## Li-Sc-Pb compound LiScPb [F-43m, #216], start: HSE06
GW (G0W0@HSE06) results
calculated bandgap energy: 1.15 eV

## Mn2Th4P3N4 [I4/mmm, #139]
r²SCAN results
calculated bandgap energy: 0.00 eV

## hafnium zirconium silicide HfZrSi4 [I-4m2, #119]
r²SCAN results
calculated bandgap energy: 0.00 eV

## tantalum tetraboride [C2/m, #12]
r²SCAN results
calculated bandgap energy: 0.00 eV

## cesium platinum oxide CsPt2O3 [R-3m, #166]
HSE results
calculated bandgap energy: 2.16 eV

## Cs2Pt [Pnma]
r²SCAN results
calculated bandgap energy: 1.99 eV

## iridium beryllium silicide Ir2BeSi [P4/mmm, #123]
r²SCAN results
calculated bandgap energy: 0.00 eV

## barium lead gold selenide BaPbAu2Se4 [I222, #23]
HSE results
calculated bandgap energy: 0.24 eV

## CaPb2TeO6 [P21/c]
DD-r²SCANH with spin-orbit coupling results
calculated bandgap energy: 4.50 eV

## cesium manganese oxide CsMn3O6 [Cm, #8]
r²SCAN+U results
calculated bandgap energy: 1.26 eV

## BiBO3 [R3m]
HSE results
calculated bandgap energy: 4.43 eV

## Hf4O5S3 [R3]
HSE results
calculated bandgap energy: 4.23 eV

## calcium chromium phosphide CaCrP [P4/nmm, #129]
r²SCAN+rVV10 results
calculated bandgap energy: 0.00 eV

## MnRhO3 [Pna21]
r²SCAN+U results
calculated bandgap energy: 0.14 eV

## chromium tin fluoride CrSnF4 [I4/mcm, #140]
r²SCAN+U results
calculated bandgap energy: 2.02 eV

## vacancy-ordered double perovskite rubidium hexabromostannate [Fm-3m, #225]
HSE results
calculated bandgap energy: 2.23 eV